SG4 predicts that the Fe-Cu-Ga compound FeCu2Ga4 (space group I4/mmm) has an average volume per atom of 13.8 Å³ per atom.

SG4 predicts that Ag8SF6 (space group R-3) has a heat of formation of -0.71 eV per atom.

PBEsol gives Sc5AlN6 (scandium aluminum nitride) (space group Pmmm) an average volume per atom of 10.8 Å³ per atom.

HISS gives SrZnSi (strontium zinc silicide) (space group P63/mmc) (with the lattice vectors of BaZnSi) a density of states within about 0.2 eV of the Fermi energy of 0.144 states/eV per atom.

PBE0+SOC gives GaN (gallium nitride) (space group R3m) a theoretical band gap of 3.77 eV. Experiment gives GaN (hexagonal) a band gap of 3.4 eV (298 K, direct, approximate).

rev-vdW-DF2 predicts that Zr3TaC2N2 (space group R-3m) has an average volume per atom of 11.9 Å³ per atom.

rSCAN predicts that CsMg4Sb3 (cesium magnesium antimonide) (space group P4/mmm) (P = 2 GPa) has an average volume per atom of 30.1 Å³ per atom.

PET-MAD-S 1.6 (machine-learned potential) predicts that BaHfSe3 (barium hafnium selenide) (space group P-1) (remark: without LO-TO splitting) has a highest phonon wavenumber at q = 0 (without LO–TO splitting) of 223 1/cm.

SevenNet-l3i5 (machine-learned potential) predicts that the La-Cu compound LaCu (space group R-3m) has an average volume per atom of 26.1 Å³ per atom.

HSE06+D3(BJ) gives SbN2F5 (space group Immm) an incompressibility of 14 GPa.

r2SCAN predicts that Hf2ZrTiN4 (hafnium zirconium titanium nitride) (space group P-6m2) has a heat of formation of -1.83 eV per atom.

r²SCAN+D3(BJ) predicts that Rb2SeCl6 (space group Fm-3m) has a theoretical minimum direct band gap of 3.022 eV.

PET-OMat-S (machine-learned potential) gives TaTiHfNb3Si4 (space group Pm) a transverse acoustic velocity vT in polycrystalline form of 3.642 km/s and a Debye temperature from elastic constants of 475.4 K.

HSE06 gives M'-type GdTaO4 (strained +3% in shear between [010] and [100]) (remark: without LO-TO splitting) a highest phonon wavenumber at q = 0 (without LO–TO splitting) of 821 1/cm.

PBEsol+D3(BJ)-ATM predicts that chalcopyrite MgSiAs2 has an average volume per atom of 22.7 Å³ per atom.

PET-MAD-S 1.6 (machine-learned potential) gives SrZnOS (space group P63mc) a frequency of the lowest Γ-point optical mode (negative values denote imaginary frequencies) of 65.31 1/cm, a direction-averaged lattice contribution to the thermal conductivity at 300 K of 4.936 W/m-K, a lattice thermal conductivity perpendicular to the c axis at 300 K of 5.314 W/m-K, a c-axis lattice thermal conductivity at 300 K of 4.178 W/m-K and an isotropic average of the lattice thermal conductivity tensor at 300 K in the absence of isotopic disorder of 5.013 W/m-K.

HSE06 predicts that famatinite Cu3SbS4 (space group I-42m) (remark: doubtful) has a theoretical band gap of 0.43 eV. Experimentally, Cu3SbS4 (I-42m) has a band gap of 0.74 eV (famatinite, 298 K).

PBE0+SOC predicts that Fr3HBr2 (space group P-3m1) has a theoretical band gap of 4.18 eV.

MACE-MPA-0 (machine-learned potential) predicts that HfTi2Cu2NiAl3 (space group Amm2) has a frequency of the lowest Γ-point optical mode (negative values denote imaginary frequencies) of 101.3 1/cm.

PBEsol predicts that Ca2AlO4 (calcium aluminum oxide) (space group I4/mmm) has a frequency of the lowest Γ-point optical mode (negative values denote imaginary frequencies) of 148.0 1/cm, a phonon contribution to the basal-plane electrical resistivity at 300 K of 80.68 μΩ·cm, a c-axis resistivity due to electron-phonon scattering at 300 K of 80.37 μΩ·cm, an EPC constant λ of 0.354 and a conduction-electron mean free path at 300 K of 2.875 nm.

PBEsol gives AgHgPSe4 (space group Pc) a frequency of the lowest Γ-point optical mode (negative values denote imaginary frequencies) of 30.19 1/cm.

SevenNet-0 (machine-learned potential) gives Sc3N (scandium nitride) (space group R-3c) a heat of formation of -0.99 eV per atom.

PBEsol gives Sr2Ca2SiGeO8 (space group C2) a G_Hill of 36.57 GPa, a VRH-averaged elastic modulus E of 97.04 GPa, a maximum zone-centre vibrational frequency of the computational cell of 873.5 1/cm, an energy relative to the composition-weighted average of Sr4SiGeO8 and Ca4SiGeO8 in their F222 forms of -0.872 meV atom⁻¹, a ν_VRH of 0.327 and a polycrystalline longitudinal sound velocity of 5.940 km/s.

PET-OMat-S (machine-learned potential) predicts that Ti3ZnN (titanium zinc nitride) (space group P63/mmc) has an incompressibility of 129 GPa.